Computed values

Crystal	Symmetry	Method	Result
CaSc2O4	Pnma	an optimally tuned hybrid (PBE-based)	calculated difference between the minimum direct gap and the fundamental gap with the optimally tuned hybrid functional 0.00 eV; tuned short-range exact-exchange mixing parameter 27.3 %; position variance ⟨r²⟩ − ⟨r⟩² of the tuning Wannier function 1.10 Å²
Bi4Si3O12	I-43d	an optimally tuned hybrid (PBE-based, with a spin-orbit correction)	calculated difference between the minimum direct gap and the fundamental gap with the optimally tuned hybrid functional 0.07 eV
Ag$_2$GaBSe$_4$	I$\bar{4}$, No. 82	an optimally tuned hybrid (PBE-based, with a spin-orbit correction)	calculated difference between the minimum direct gap and the fundamental gap with the optimally tuned hybrid functional 0.01 eV
Ag$_2$CuNbTe$_4$	P$\bar{4}$2m, No. 111	an optimally tuned hybrid (PBE-based, with a spin-orbit correction)	calculated difference between the minimum direct gap and the fundamental gap with the optimally tuned hybrid functional 0.54 eV
CaBeAsF	P4/nmm	an optimally tuned hybrid (PBE-based, with a spin-orbit correction)	calculated difference between the minimum direct gap and the fundamental gap with the optimally tuned hybrid functional 0.00 eV
ordered SnSe$_{0.5}$S$_{0.5}$	P2$_1$/m, No. 11	an optimally tuned hybrid (PBE-based, with a spin-orbit correction)	calculated difference between the minimum direct gap and the fundamental gap with the optimally tuned hybrid functional 0.45 eV
Sr$_2$Sc$_2$O$_5$	C2/m, No. 12	an optimally tuned hybrid (PBE-based, with a spin-orbit correction)	calculated difference between the minimum direct gap and the fundamental gap with the optimally tuned hybrid functional 0.03 eV
orthorhombic magnesium germanium nitride	Pna2$_1$, No. 33	an optimally tuned hybrid (PBE-based, with a spin-orbit correction)	calculated difference between the minimum direct gap and the fundamental gap with the optimally tuned hybrid functional 0.00 eV